## (2×2)-O_hcp/Ru(0001) at θ_O = 0.25, Si atom (bonded to 2 N and 2 C) of intact adsorbed SiMe2(NMe2)2, at a coverage of 0.99/nm²
r2SCAN on r2SCAN+rVV10 geometries results
net Bader charge of the silicon atom in the ground state: 2.94 e

## isolated neutral Al–Hf atom pair, ΔE = E$_{pair}$ − ΣE_atom, lowest electronic state identified
scalar-relativistic PBE0 results
remark: not checked against measurements; lacks spin-orbit coupling, which matters here
interatomic potential energy U(r) at r = 1.5 Å: 14.08 eV
interatomic potential energy U(r) at r = 1.6 Å: 9.309 eV
interatomic potential energy U(r) at r = 1.8 Å: 3.754 eV
interatomic potential energy U(r) at r = 2 Å: 1.075 eV
interatomic potential energy U(r) at r = 2.2 Å: -0.668 eV
interatomic potential energy U(r) at r = 2.4 Å: -1.550 eV

## amorphous Al$_{2}$O$_{3}$ with 7.2 OH per 100 Å² of surface, reaction O-H* + Hf(MeCp)2Me(OMe) → O-Hf(MeCp)2(OMe)* + CH4 (Hf(MeCp)2Me(OMe) = methoxo(methyl)bis(methylcyclopentadienyl)hafnium), 2.22 nm² supercell
ωB97M-V//r2SCAN+rVV10 results
remark: r2SCAN+rVV10 missed its lab check on barriers; one patch of a glass that a learned potential made; the slab has a lower form
transition-state energy relative to the separated reactants: -0.77 eV

## Cd$_{3}$Lu (space group Cmcm), r2SCAN cell and atomic positions, with b > a > c
hybrid DFT (HSE06) results
areal ballistic conductance for transport normal to the (001) plane: 0.575 ×10¹⁵ S/m²
areal ballistic conductance for transport normal to the (100) plane: 0.388 ×10¹⁵ S/m²
areal ballistic conductance for transport normal to the (010) plane: 0.446 ×10¹⁵ S/m²
areal ballistic conductance for transport normal to the (110) plane: 0.396 ×10¹⁵ S/m²
areal ballistic conductance for transport normal to the (101) plane: 0.538 ×10¹⁵ S/m²
areal ballistic conductance for transport normal to the (011) plane: 0.564 ×10¹⁵ S/m²

## Al4Ca (space group I4/mmm), 0.2 at.% excess Al
RPBE + dilute-defect thermodynamics results
remark: the same calculation in r2SCAN missed its lab check on diffusion in compounds; a lower path may exist
c-axis effective activation energy for diffusion mediated by Ca interstitials at 300 °C, E$_{f}$ + E$_{m}$: 5.28 eV

## amorphous SiO2 with 4.1 OH per nm², tris(acetylacetonato)ruthenium adsorbed on a full inhibitor layer of (dimethylamino)trimethylsilane (bound by SiMe3(NMe2) + H* → SiC3H9* + C2H7N; 2.8 per nm²), 1.45 nm² cell, gas at 10 Pa
transition-state theory on rev-vdW-DF2//r2SCAN+rVV10 results
remark: not checked against measurements; crowded by its periodic images; one patch of a glass that a learned potential made; the slab has a lower form; with estimated vibrations
log10 of the equilibrium fractional coverage by the intact molecule at 250 °C, ignoring reactions: -8.7

## initially bare Ge(100), with buckled dimers (p(2×2)), after adsorbing 3.1 Br per nm², 1.28 nm² cell
r2SCAN+rVV10 results
number of broken back bonds per cell: 0.0

## the first intermediate in the aqueous cleavage of the In-Sb bond of InCl2(H2O)-SbH2 (a cluster model of InSb) by HF, 3 further explicit waters, etchant at 1 mol/L, a path on which the metal first binds the new group; at this point: with the bond whole and a new group other than water on the metal
ωB97M-V/SMD//B3LYP-D4 results
In–Sb(leaving group) Wiberg bond index: 1
central In atomic charge (IAO): 0.97 e
partial charge on the leaving antimony from intrinsic atomic orbital analysis: 0.18 e
Wiberg index of the In–F bond just formed: 0.35